Simulation summary

Q: What does PET-OMat-S (machine-learned potential) give for L12 AlCu3?
A: The alloy formation energy referenced to the Fm-3m phases of copper and aluminum is -183.6 meV atom⁻¹.